DFT (PBEsol) run on diffusion of the substitutional Ti–V_Ni complex along the [1-10]-axis Σ3 (111) symmetric tilt grain boundary of NiAl (CsCl type) (remark: not checked against measurements; the defect's lowest form includes an antisite, and might come apart) finished: segregation energy of the defect from the NiAl lattice interior (negative = trapped at the boundary) = -1.13 eV